Simulation summary

compound  case  method  remark  result
OH on clean Co(0001)  molecular adsorption, coverage 1.19 nm⁻²  r2SCAN+rVV10  this method missed its lab check  adsorption energy, negative when adsorption is favourable -3.78 eV
H2O adsorbed on fluorinated anatase TiO2(001), with 4.7 terminal F per nm²  molecular adsorption, coverage 0.78 nm⁻²  r2SCAN+rVV10  not checked against measurements; the real surface's reconstruction is left out  adsorption energy, negative when adsorption is favourable -1.04 eV
C2H4 surface species on a TaSi2(10-12) slab with silicon termination  -  rev-vdW-DF2  this method missed its lab check  surface binding energy of the adsorbate, Eb (negative if bound) -1.06 eV; ΔEf [CH4(g)/H2(g) reference] 1.30 eV
SiH4 adsorbed on Si-terminated CoSi2(111) precovered with 3.6 CO per nm²  1.12 nm² cell  rev-vdW-DF2  this method missed its lab check on clean surfaces  surface binding energy of the adsorbate, Eb (negative if bound) -0.28 eV; adsorption energy relative to that on the clean surface (positive = destabilized) -0.07 eV
SiCl4 adsorbed on germanium (100)-(2×1) terminated with one Cl per dimer atom  molecular adsorption, coverage 0.78 nm⁻²  rev-vdW-DF2//r2SCAN+rVV10  not checked against measurements  adsorption energy, negative when adsorption is favourable -0.24 eV
HfBr4 on β-Si3N4(0001) with 6.0 F and 6.0 NH per nm²  molecular adsorption, coverage 0.67 nm⁻²  HSE06-D3//r2SCAN+rVV10  not checked against measurements  adsorption energy, negative when adsorption is favourable -0.81 eV
(2,4-dimethylpentadienyl)(ethylcyclopentadienyl)ruthenium adsorbed on bare RuAl(110)  molecular adsorption, coverage 1.00 nm⁻²  rev-vdW-DF2  the same calculation in r2SCAN+rVV10 missed its lab check; partly dissociated, with a bond stretched by over 18%  adsorption energy, negative when adsorption is favourable -2.57 eV
MeSH adsorbed on amorphous HfO2 with 6.7 OH per nm²  coverage 0.84 per nm², intact  ωB97M-V//r2SCAN+rVV10  not checked against measurements; one small patch, and a learned potential made the glass  adsorption energy, negative when adsorption is favourable -0.89 eV
HCHO(ads) on Rh(211)  -  r2SCAN+rVV10//rev-vdW-DF2  the same calculation in rev-vdW-DF2 missed its lab check; the slab's lower magnetic state isn't used  surface binding energy of the adsorbate, Eb (negative if bound) -1.66 eV; formation energy relative to CH4(g), H2O(g) and H2(g) 0.95 eV
H2 adsorbed on the (110) face of molybdenum already covered with 2.3 cyclopentadienyl ligands per square nanometer  surface cell area 1.75 nm²  RPBE//rev-vdW-DF2  the same calculation in rev-vdW-DF2 missed its lab check on clean surfaces; an adsorbed state may be short-lived  surface binding energy of the adsorbate, Eb (negative if bound) -0.08 eV
GaMe3 adsorbed on Si(100)-(2×1), with one F on each dimer atom  coverage 0.85 per nm², intact  RPBE-D3//r2SCAN+rVV10  not checked against measurements; at best metastable, as a reacted form is lower in r2SCAN+rVV10  adsorption energy, negative when adsorption is favourable -0.18 eV
PH3 on α-quartz SiO2(0001) with 9.7 geminal silanols per nm²  molecular adsorption, coverage 0.70 nm⁻²  RPBE-D3//r2SCAN+rVV10  the same calculation in r2SCAN+rVV10 missed its lab check  adsorption energy, negative when adsorption is favourable -0.19 eV
atomic Cl coadsorbed with a pre-existing C6H6 adlayer (3.0 nm⁻²) on Si-terminated Mo3Si(110)  surface cell area 2.03 nm²  optB88-vdW//rev-vdW-DF2  the same calculation in rev-vdW-DF2 missed its lab check on clean surfaces  surface binding energy of the adsorbate, Eb (negative if bound) -3.51 eV
single fluorine atom adsorbed on the clean β-Mo2N(001) surface  0.69 adsorbates per nm²  vdW-DF2  the same calculation in r2SCAN+rVV10 missed its lab check; the surface is metastable, as it has a lower form; a bond of the surface opens  adsorption energy, negative when adsorption is favourable -5.33 eV; adsorption energy referenced to half a gas-phase F2 molecule -4.42 eV
BCl3 adsorbed on the clean α-MoO3(010) surface  molecular adsorption, coverage 0.77 nm⁻²  rev-vdW-DF2//r2SCAN+rVV10  not checked against measurements  adsorption energy, negative when adsorption is favourable -0.24 eV
HF on clean Ta(110)  molecular adsorption, coverage 0.81 nm⁻²  r2SCAN+rVV10  this method missed its lab check; at best metastable, as a reacted form is lower in r2SCAN+rVV10  adsorption energy, negative when adsorption is favourable -0.42 eV
CH3NH2* on N/Ti-terminated TiN(100)  -  RPBE//rev-vdW-DF2  the same calculation in rev-vdW-DF2 missed its lab check  surface binding energy of the adsorbate, Eb (negative if bound) -0.36 eV; formation energy relative to CH4(g), NH3(g) and H2(g) 0.80 eV
adsorbed CHCCHCCF2 on Al-terminated θ-CuAl2(001)  -  optB88-vdW//rev-vdW-DF2  the same calculation in rev-vdW-DF2 missed its lab check  surface binding energy of the adsorbate, Eb (negative if bound) -3.97 eV; formation energy relative to CH4(g), HF(g) and H2(g) 7.07 eV
EtNH2 adsorbed on fluorinated α-Al2O3(0001), with 15.3 bridging F per nm²  molecular adsorption, coverage 0.73 nm⁻²  ωB97M-V//r2SCAN+rVV10  not checked against measurements  adsorption energy, negative when adsorption is favourable -0.34 eV
NO adsorbed on Si-terminated IrSi(011) (axes b < a < c)  -  rev-vdW-DF2  this method missed its lab check  surface binding energy of the adsorbate, Eb (negative if bound) -1.60 eV; formation energy relative to NH3(g), H2O(g) and H2(g) 2.62 eV
SiMe3(OEt) adsorbed on Si0.5Ge0.5(100)-(2×1), with one H on each dimer atom  coverage 0.82 per nm², intact  RPBE-D3//r2SCAN+rVV10  not checked against measurements; one random arrangement of the alloy  adsorption energy, negative when adsorption is favourable -0.42 eV
CH3F adsorbed on Si-terminated NbSi2(10-12)  -  r2SCAN+rVV10//rev-vdW-DF2  the same calculation in rev-vdW-DF2 missed its lab check  surface binding energy of the adsorbate, Eb (negative if bound) -0.29 eV; formation energy relative to CH4(g), HF(g) and H2(g) 0.91 eV
AlF(ads) on Ru(0001)  -  rev-vdW-DF2  this method missed its lab check  surface binding energy of the adsorbate, Eb (negative if bound) -2.90 eV; formation energy w.r.t. Al(s) + HF(g) + H2(g) -2.85 eV
Hf(NMe2)4 adsorbed on bare MgO(100)  molecular adsorption, coverage 0.71 nm⁻²  ωB97M-V//r2SCAN+rVV10  not checked against measurements  adsorption energy, negative when adsorption is favourable -2.02 eV